Computed values

formula & space group & method & maximum on-site magnetic moment [Bohr magnetons] & μ_0M [T] & energy gain of the FM state over the most stable alternative spin configuration [meV per magnetic atom] & experiment \\
\hline
manganese diiodide & Pnnm & r2SCAN+U & 4.61 & 0.00 & -21 & MnI2 (hexagonal, P-3m1): ordered moment = 4.6 μB (for Mn, neutron diffraction) \\
NaGd2CuS4 (sodium gadolinium copper sulfide) & R3m & DFT-PBE & 6.88 & 0.00 & -6 & - \\
MnV2O5 (manganese vanadium oxide) & C2/c & r2SCAN+U & 4.10 & 0.88 & 5 & - \\
Ag1 As1 Fe2 O6 & Fdd2 & DFT-PBE & 3.27 & 0.00 & -417 & - \\